When Mg replacing Hf in ferroelectric orthorhombic HfO2 (net spin 1 μB at charge -1 and 0 μB at charge -2) is calculated with r2SCAN (remark: one charge is never the lowest (negative U); this method missed its lab check), the (-/2-) charge transition level above the VBM is 0.44 eV and the (-/2-) charge transition level below the CBM is 4.50 eV. When N replacing O in monoclinic ZrO2 (P2_1/c, no. 14) (on the O site with 3 Zr neighbours at a mean 2.09 Å, net spin 1 μB at charge +2 and 0 μB at charge +1, in a metastable form at charge +1) is calculated with HISS (remark: it has rearranged away from the named sites; one charge is never the lowest (negative U); this method missed its lab check), the (2+/+) charge transition level above the VBM is 2.84 eV and the (2+/+) charge transition level below the CBM is 3.29 eV.